DFT results

1. AuAlSr₂ (space group No. 38): PET-OMat-S (machine-learned potential) enthalpy of formation -0.49 eV per atom
2. Cs6B2AsP3 (space group P1): r2SCAN meta-GGA lowest zone-centre optic mode frequency (negative when imaginary) 34.87 cm-1, ⟨ε∞⟩ 4.236, n∞ (orientational average) 2.058
3. Ga₂Zn₂O₅ (space group No. 160): DFT (PBEsol) lowest zone-centre optic mode frequency (negative when imaginary) 63.67 cm-1
4. Sn₃S₄Se₂ (space group No. 12), -4.5% uniaxial strain along [010], other dimensions held: r2SCAN+D3(BJ) (remark: without LO-TO splitting) highest optical phonon frequency at Γ 344 cm-1
5. Mg5SSeTe3 (space group R3m): MACE-MPA-0 (machine-learned potential) (remark: without LO-TO splitting) highest optical phonon frequency at Γ 339 cm-1
6. TaLuO₄ (space group No. 36): HSE06 hybrid DFT calculated VBM–CBM gap 5.18 eV
7. Rh₂SrB₂N (space group No. 139), at 10 GPa: optB88-vdW lowest zone-centre optic mode frequency (negative when imaginary) 136.8 cm-1
8. InGa3PSb3 (space group Pmm2): r2SCAN meta-GGA calculated VBM–CBM gap 0.22 eV